Relaxed structures from a DFT study of S on N's site at the perfect basal screw dislocation in GaN (P63mc)

They can include metastable forms and reference structures, such as a clean host or a free molecule. Learned potentials proposed many of the starting structures, and made any amorphous part.

The defect in the dipole's cell (Ga288N287S, charge +1), relaxed in r2SCAN:
576
Lattice="16.6421 -15.5336 1.5917 16.5744 15.5336 -1.592 0 0 12.7345" pbc="T T T"
N 23.266 7.444 -0.688
Ga 10.368 8.084 -0.626
N 12.208 7.452 -0.474
Ga 21.428 8.093 -0.517
N 21.432 10.045 -0.496
Ga 12.213 10.668 -0.487
N 21.428 4.88 -0.407
Ga 12.22 5.504 -0.417
N 17.737 7.461 -0.408
Ga 15.898 8.094 -0.399
N 15.9 10.042 -0.402
Ga 17.737 10.68 -0.397
N 15.904 4.87 -0.314
Ga 17.74 5.513 -0.324
N 17.735 12.63 -0.322
Ga 15.896 13.262 -0.297
N 12.204 2.271 -0.181
Ga 21.403 2.932 -0.245
N 17.724 2.287 -0.135
Ga 15.891 2.924 -0.145
N 15.932 -0.296 0.142
Ga 17.761 0.351 0.119
N 21.448 -0.315 0.205
Ga 12.234 0.333 0.186
N 3.862 2.274 0.209
Ga 29.741 2.904 0.197
N 17.768 -2.895 0.323
Ga 15.94 -2.228 0.321
Ga 23.256 0.353 0.277
N 12.238 -2.915 0.395
Ga 21.474 -2.263 0.425
N 10.428 -0.32 0.378
N 25.998 2.246 0.352
Ga 12.191 -4.861 0.522
Ga 10.401 -2.261 0.536
N 23.304 -2.893 0.63
Ga 7.611 2.904 0.562
N 7.616 4.853 0.612
Ga 26.045 5.486 0.63
N 10.376 -5.504 0.662
Ga 23.329 -4.847 0.662
N 27.015 -5.499 0.94
Ga 6.694 -4.848 0.937
Ga 24.194 8.084 0.884
N 6.689 -2.893 0.964
Ga 24.216 2.904 1.032
N 24.217 4.852 0.982
Ga 9.446 5.491 0.965
N 9.434 7.443 0.952
Ga 27.023 -2.27 1.061
N 20.499 7.464 1.089
Ga 13.136 8.088 1.124
N 13.14 10.036 1.109
Ga 20.5 10.68 1.111
N 28.854 -2.92 1.204
Ga 4.852 -2.271 1.175
N 27.037 -0.326 1.216
N 9.393 2.249 1.244
N 13.148 4.865 1.199
Ga 20.5 5.517 1.187
N 14.976 7.456 1.193
Ga 18.659 8.098 1.177
N 18.662 10.047 1.186
Ga 14.977 10.675 1.192
Ga 6.643 0.351 1.318
N 18.663 4.878 1.274
Ga 14.982 5.508 1.265
N 14.975 12.624 1.279
Ga 18.657 13.266 1.277
N 4.838 -0.32 1.391
Ga 28.847 0.313 1.414
N 20.467 2.278 1.385
Ga 13.134 2.922 1.4
Ga 18.647 2.932 1.435
N 32.537 -0.321 1.458
Ga 1.149 0.324 1.482
N 14.967 2.28 1.463
N 14.999 -13.271 1.729
N 18.687 -0.312 1.731
Ga 14.996 0.339 1.715
Ga 20.512 0.345 1.747
Ga 18.682 -12.617 1.755
N 13.175 -0.318 1.788
N 28.809 2.259 1.779
Ga 4.796 2.925 1.84
N 18.7 -10.662 1.913
Ga 15.012 -10.041 1.928
N 15.006 -2.906 1.91
Ga 18.699 -2.259 1.913
Ga 26.983 2.904 1.945
N 13.178 -10.679 1.989
Ga 20.538 -10.024 2
N 15.004 -8.086 1.996
Ga 18.699 -7.44 2.01
N 18.702 -5.487 1.998
Ga 15.001 -4.854 2.037
N 20.532 -2.901 2.011
Ga 13.164 -2.262 1.958
N 24.295 -0.312 2.02
Ga 9.442 0.324 1.962
N 6.591 2.243 2.025
N 20.535 -8.073 2.095
Ga 13.161 -7.453 2.065
N 13.164 -5.499 2.082
Ga 20.547 -4.853 2.076
N 9.458 -8.094 2.236
N 9.458 -2.905 2.167
Ga 24.254 -2.254 2.233
N 26.993 4.848 2.18
Ga 6.667 5.489 2.192
Ga 24.242 -7.449 2.303
N 24.251 -5.495 2.272
Ga 9.451 -4.855 2.265
N 7.622 -5.494 2.509
Ga 26.088 -4.857 2.52
Ga 7.634 -2.253 2.546
N 23.263 7.443 2.496
N 26.073 -2.906 2.612
N 10.391 4.852 2.596
Ga 23.267 5.49 2.584
Ga 10.37 8.084 2.557
N 12.209 7.452 2.709
Ga 21.427 8.093 2.667
N 21.428 10.045 2.687
Ga 12.215 10.668 2.696
N 3.921 -2.901 2.765
Ga 29.78 -2.275 2.822
N 7.687 -0.311 2.758
Ga 26.054 0.318 2.817
N 23.196 2.242 2.751
Ga 10.378 2.911 2.833
N 21.427 4.878 2.777
Ga 12.221 5.504 2.767
N 17.738 7.462 2.776
Ga 15.898 8.094 2.785
N 15.9 10.043 2.782
Ga 17.738 10.681 2.787
Ga 21.402 2.929 2.937
N 15.905 4.87 2.87
Ga 17.74 5.515 2.86
N 17.735 12.632 2.862
Ga 15.896 13.264 2.886
N 2.078 -0.317 3.047
N 29.783 -0.326 2.989
Ga 3.901 0.338 3.031
N 12.204 2.266 3.001
N 17.724 2.279 3.047
Ga 15.893 2.925 3.039
Ga 31.607 0.315 3.066
N 17.758 -13.261 3.323
Ga 15.926 -12.626 3.332
N 15.928 -0.311 3.32
Ga 17.758 0.337 3.296
N 21.446 -0.319 3.387
Ga 12.237 0.324 3.365
N 3.862 2.275 3.392
Ga 29.741 2.905 3.379
N 15.94 -10.673 3.501
Ga 17.776 -10.03 3.51
N 17.768 -2.902 3.508
Ga 15.931 -2.255 3.482
Ga 23.254 0.352 3.46
N 25.998 2.247 3.534
N 21.465 -10.657 3.592
Ga 12.248 -10.04 3.604
N 17.773 -8.077 3.594
Ga 15.932 -7.454 3.585
N 15.944 -5.502 3.588
Ga 17.781 -4.851 3.583
N 12.241 -2.917 3.574
Ga 21.468 -2.268 3.603
N 10.429 -0.322 3.561
N 12.235 -8.086 3.661
Ga 21.47 -7.444 3.701
N 21.474 -5.49 3.68
Ga 12.227 -4.863 3.674
Ga 10.405 -2.264 3.716
Ga 7.611 2.904 3.744
Ga 10.39 -7.454 3.812
N 10.393 -5.5 3.838
Ga 23.317 -4.848 3.838
N 23.301 -2.893 3.813
N 7.616 4.853 3.793
Ga 26.044 5.486 3.81
N 23.304 -8.091 3.872
N 27.019 -5.499 4.122
Ga 6.687 -4.847 4.12
N 6.686 -2.892 4.147
Ga 9.447 5.491 4.147
N 9.435 7.443 4.134
Ga 24.193 8.084 4.066
Ga 27.024 -2.27 4.244
Ga 24.215 2.903 4.215
N 24.217 4.852 4.165
N 20.499 7.463 4.274
Ga 13.137 8.089 4.308
N 13.14 10.036 4.294
Ga 20.5 10.68 4.297
N 28.856 -2.918 4.388
Ga 4.85 -2.271 4.358
N 27.037 -0.326 4.399
N 9.393 2.249 4.427
N 13.148 4.863 4.382
Ga 14.982 5.508 4.449
Ga 20.499 5.516 4.37
N 14.976 7.456 4.377
Ga 18.66 8.098 4.361
N 18.662 10.047 4.37
Ga 14.977 10.675 4.376
Ga 6.643 0.351 4.501
N 18.663 4.876 4.457
N 14.975 12.625 4.463
Ga 18.657 13.266 4.462
N 4.838 -0.319 4.574
N 32.536 -0.319 4.641
Ga 28.848 0.312 4.595
N 14.968 2.278 4.644
N 20.468 2.277 4.569
Ga 13.134 2.92 4.582
Ga 18.647 2.93 4.616
Ga 1.15 0.32 4.664
N 14.999 -13.269 4.907
Ga 18.681 -12.616 4.935
N 18.686 -0.313 4.913
Ga 14.997 0.336 4.891
Ga 20.513 0.344 4.928
N 13.175 -0.318 4.972
N 28.808 2.257 4.959
Ga 4.797 2.923 5.022
N 18.7 -10.662 5.096
Ga 15.012 -10.04 5.1
Ga 15.001 -4.854 5.136
N 15.006 -2.905 5.086
Ga 13.164 -2.263 5.136
Ga 18.699 -2.26 5.088
Ga 9.441 0.324 5.143
Ga 26.981 2.904 5.127
N 13.178 -10.678 5.171
Ga 20.538 -10.024 5.181
N 15.004 -8.086 5.175
Ga 13.161 -7.452 5.242
Ga 18.699 -7.44 5.191
N 18.702 -5.487 5.185
N 20.532 -2.901 5.195
N 24.296 -0.312 5.202
N 6.592 2.243 5.208
N 20.535 -8.073 5.279
N 13.165 -5.498 5.257
Ga 20.548 -4.853 5.252
N 9.457 -2.906 5.347
N 9.457 -8.094 5.415
N 24.254 -5.495 5.446
Ga 9.447 -4.855 5.434
Ga 24.255 -2.255 5.412
N 26.99 4.848 5.362
Ga 6.67 5.487 5.375
Ga 24.243 -7.449 5.483
N 7.619 -5.494 5.688
Ga 26.091 -4.857 5.699
Ga 7.632 -2.254 5.728
N 23.266 7.444 5.68
Ga 10.369 8.084 5.74
N 26.074 -2.907 5.794
N 10.39 4.853 5.78
Ga 23.268 5.49 5.767
N 3.921 -2.901 5.95
N 7.686 -0.311 5.941
N 23.197 2.243 5.935
N 12.209 7.452 5.893
Ga 21.428 8.093 5.851
N 21.432 10.045 5.872
Ga 12.214 10.668 5.88
Ga 29.78 -2.274 6.006
Ga 26.054 0.317 6
Ga 10.377 2.911 6.016
N 21.428 4.879 5.96
Ga 12.221 5.503 5.95
Ga 17.74 5.513 6.043
N 17.738 7.461 5.96
Ga 15.898 8.094 5.968
N 15.9 10.043 5.966
Ga 17.738 10.681 5.971
N 17.734 12.631 6.046
Ga 21.403 2.93 6.12
N 15.904 4.869 6.054
Ga 15.896 13.264 6.07
N 2.078 -0.317 6.232
N 29.783 -0.324 6.173
Ga 3.903 0.334 6.215
N 12.204 2.269 6.183
N 17.725 2.284 6.23
Ga 15.892 2.923 6.222
Ga 31.608 0.316 6.25
N 17.76 -13.267 6.503
Ga 15.928 -12.636 6.509
N 15.93 -0.299 6.5
Ga 12.234 0.33 6.544
Ga 17.761 0.346 6.475
Ga 15.938 -2.233 6.643
N 21.448 -0.316 6.57
Ga 23.256 0.353 6.642
N 3.866 2.27 6.575
Ga 29.733 2.893 6.562
N 15.944 -10.685 6.671
Ga 17.777 -10.033 6.691
N 15.933 -5.495 6.723
N 17.768 -2.895 6.694
N 10.427 -0.321 6.744
N 25.998 2.247 6.718
N 21.469 -10.658 6.773
Ga 12.243 -10.042 6.782
N 12.232 -8.088 6.84
N 17.77 -8.074 6.781
Ga 15.929 -7.456 6.76
N 21.497 -5.494 6.845
Ga 12.186 -4.862 6.827
Ga 17.78 -4.842 6.76
N 12.237 -2.915 6.755
Ga 21.474 -2.264 6.781
Ga 21.477 -7.448 6.88
Ga 10.399 -2.261 6.896
Ga 7.611 2.903 6.928
Ga 10.386 -7.457 6.992
N 10.373 -5.504 7.012
Ga 23.333 -4.847 7.014
N 23.305 -2.893 6.994
N 7.615 4.853 6.978
Ga 26.046 5.487 6.995
N 23.309 -8.092 7.054
N 27.017 -5.499 7.306
Ga 6.693 -4.848 7.304
N 6.689 -2.893 7.331
N 24.218 4.853 7.349
Ga 9.446 5.492 7.331
N 9.434 7.444 7.318
Ga 24.196 8.085 7.25
Ga 27.023 -2.271 7.427
Ga 24.216 2.904 7.399
Ga 4.852 -2.272 7.542
N 20.499 7.463 7.457
Ga 13.136 8.088 7.492
Ga 18.66 8.097 7.544
N 13.139 10.036 7.477
Ga 20.501 10.68 7.48
N 28.855 -2.918 7.571
N 27.036 -0.327 7.583
N 9.394 2.25 7.611
N 13.148 4.863 7.566
N 18.663 4.876 7.641
Ga 14.982 5.508 7.632
Ga 20.5 5.516 7.554
N 14.976 7.456 7.56
N 18.662 10.047 7.553
Ga 14.976 10.675 7.559
N 14.975 12.625 7.646
Ga 18.658 13.265 7.645
Ga 6.644 0.35 7.685
N 4.839 -0.322 7.758
N 32.536 -0.318 7.825
Ga 1.149 0.323 7.849
Ga 28.846 0.308 7.781
N 14.969 2.274 7.83
N 20.47 2.281 7.753
Ga 13.135 2.919 7.766
Ga 18.647 2.929 7.802
N 15 -13.264 8.092
Ga 18.685 -12.629 8.113
Ga 14.863 -4.762 8.124
N 18.689 -0.298 8.094
Ga 14.999 0.331 8.079
Ga 20.518 0.351 8.112
N 28.806 2.253 8.146
N 14.991 -2.861 8.249
N 13.169 -0.303 8.155
Ga 4.797 2.921 8.207
N 18.71 -10.677 8.267
Ga 14.997 -10.092 8.259
N 14.987 -8.137 8.329
N 18.753 -5.49 8.341
Ga 13.14 -2.236 8.319
Ga 18.714 -2.233 8.256
Ga 9.442 0.324 8.327
Ga 26.981 2.903 8.311
N 13.164 -10.692 8.352
Ga 20.547 -10.027 8.363
Ga 13.156 -7.459 8.421
Ga 18.709 -7.451 8.373
N 13.123 -5.5 8.414
Ga 20.601 -4.851 8.414
N 20.54 -2.899 8.375
N 24.295 -0.311 8.387
N 6.592 2.242 8.392
N 20.543 -8.075 8.46
N 9.461 -2.906 8.533
N 26.993 4.85 8.547
N 9.462 -8.092 8.602
N 24.25 -5.494 8.633
Ga 9.458 -4.856 8.625
Ga 24.254 -2.255 8.597
Ga 6.669 5.487 8.559
Ga 24.243 -7.45 8.667
N 7.628 -5.494 8.875
Ga 26.089 -4.857 8.885
Ga 7.635 -2.255 8.912
N 23.266 7.444 8.863
Ga 10.369 8.084 8.924
N 26.073 -2.907 8.978
N 10.389 4.854 8.963
Ga 23.269 5.491 8.951
Ga 21.428 8.093 9.034
N 3.921 -2.902 9.134
N 7.687 -0.312 9.125
N 23.197 2.243 9.119
N 21.428 4.88 9.144
Ga 12.221 5.503 9.134
N 12.208 7.451 9.076
N 17.737 7.461 9.143
N 15.9 10.043 9.149
N 21.432 10.045 9.055
Ga 12.213 10.668 9.063
Ga 29.78 -2.275 9.19
Ga 26.054 0.317 9.184
Ga 10.376 2.914 9.2
N 15.905 4.869 9.238
Ga 17.74 5.514 9.227
Ga 15.898 8.094 9.152
Ga 17.738 10.68 9.154
N 17.735 12.631 9.229
Ga 21.404 2.933 9.304
Ga 15.895 13.263 9.254
N 2.078 -0.317 9.415
N 29.783 -0.325 9.358
Ga 3.904 0.333 9.399
Ga 31.608 0.315 9.435
N 12.203 2.273 9.369
N 17.722 2.278 9.416
Ga 15.892 2.924 9.406
N 17.76 -13.259 9.69
Ga 15.926 -12.632 9.7
N 15.929 -0.327 9.69
Ga 12.231 0.337 9.733
Ga 17.757 0.337 9.665
Ga 29.732 2.892 9.748
N 21.446 -0.315 9.755
Ga 23.256 0.353 9.827
N 3.867 2.269 9.76
N 15.939 -10.663 9.868
Ga 17.812 -10.088 9.877
N 12.246 -2.91 9.942
N 17.803 -2.856 9.876
Ga 15.931 -2.274 9.85
N 10.428 -0.321 9.929
N 25.999 2.247 9.902
N 21.467 -10.66 9.959
Ga 12.247 -10.043 9.97
N 12.242 -8.084 10.027
N 17.81 -8.132 9.96
Ga 15.931 -7.783 9.95
S 15.938 -5.514 9.959
N 21.484 -5.488 10.048
Ga 12.228 -4.854 10.039
Ga 18.061 -4.751 9.954
Ga 21.473 -2.263 9.97
Ga 21.476 -7.445 10.069
Ga 10.402 -2.263 10.084
Ga 7.61 2.903 10.112
N 23.308 -8.091 10.238
Ga 10.392 -7.452 10.179
N 10.399 -5.498 10.202
Ga 23.328 -4.847 10.205
N 23.303 -2.893 10.179
N 7.615 4.852 10.162
Ga 26.047 5.487 10.18
Ga 24.196 8.085 10.434
N 27.016 -5.499 10.49
Ga 6.694 -4.848 10.488
N 6.689 -2.893 10.515
N 24.218 4.854 10.533
Ga 9.446 5.492 10.515
N 9.434 7.444 10.502
Ga 27.023 -2.271 10.611
Ga 24.216 2.904 10.583
N 20.499 7.463 10.64
Ga 4.852 -2.272 10.726
Ga 20.5 5.516 10.737
N 14.976 7.456 10.743
Ga 13.136 8.088 10.675
Ga 18.66 8.097 10.728
N 13.139 10.036 10.661
N 18.663 10.047 10.737
Ga 14.976 10.675 10.743
Ga 20.502 10.679 10.663
N 28.855 -2.919 10.755
N 27.036 -0.327 10.767
N 9.393 2.249 10.794
N 13.148 4.864 10.75
N 18.663 4.876 10.824
Ga 14.982 5.509 10.816
N 14.975 12.624 10.83
Ga 18.658 13.264 10.83
N 4.839 -0.321 10.943
Ga 6.644 0.35 10.869
N 20.47 2.282 10.936
N 32.536 -0.32 11.009
Ga 1.149 0.317 11.035
Ga 28.847 0.309 10.967
N 14.969 2.274 11.011
Ga 13.136 2.92 10.951
Ga 18.647 2.929 10.984
N 15 -13.264 11.278
Ga 18.686 -12.632 11.311
N 13.17 -0.303 11.339
N 18.69 -0.294 11.288
Ga 15 0.331 11.262
Ga 20.519 0.353 11.298
N 28.807 2.254 11.333
Ga 4.798 2.922 11.393
N 13.161 -10.694 11.541
N 18.71 -10.681 11.477
Ga 14.995 -10.097 11.504
N 14.99 -2.865 11.487
Ga 13.141 -2.235 11.511
Ga 18.713 -2.226 11.481
Ga 9.442 0.324 11.512
Ga 26.982 2.902 11.497
Ga 20.545 -10.029 11.553
N 14.988 -8.14 11.576
N 20.543 -8.076 11.647
Ga 13.156 -7.462 11.619
Ga 18.71 -7.451 11.563
N 18.753 -5.49 11.579
Ga 20.597 -4.85 11.648
N 20.539 -2.898 11.565
N 24.295 -0.311 11.571
N 6.592 2.241 11.576
N 13.117 -5.503 11.657
N 9.462 -2.906 11.717
N 26.99 4.848 11.732
Ga 6.669 5.487 11.744
N 9.462 -8.092 11.784
N 24.249 -5.494 11.821
Ga 9.459 -4.856 11.808
Ga 14.865 -4.753 11.788
Ga 24.254 -2.254 11.782
Ga 24.242 -7.449 11.853
N 7.628 -5.493 12.057
Ga 26.088 -4.857 12.069
Ga 7.635 -2.255 12.096
N 10.389 4.853 12.147
Ga 23.269 5.491 12.135
N 26.073 -2.907 12.162
N 3.922 -2.902 12.317
N 7.688 -0.312 12.308
N 23.197 2.243 12.302
Ga 29.779 -2.276 12.374
Ga 26.054 0.317 12.368
Ga 10.377 2.913 12.384
N 29.783 -0.328 12.542
N 2.079 -0.319 12.601
Ga 3.902 0.337 12.583
Ga 31.606 0.313 12.62
N 17.76 -13.27 12.878
Ga 15.93 -12.641 12.891
N 15.945 -10.69 13.066
N 21.468 -10.659 13.146
Ga 17.776 -10.035 13.063
N 17.77 -8.074 13.14
Ga 15.929 -7.456 13.144
Ga 17.78 -4.842 13.14
Ga 12.242 -10.043 13.16
N 12.233 -8.089 13.215
N 15.933 -5.495 13.187
N 21.493 -5.494 13.247
Ga 21.476 -7.448 13.257
N 23.308 -8.092 13.423
Ga 10.387 -7.457 13.366
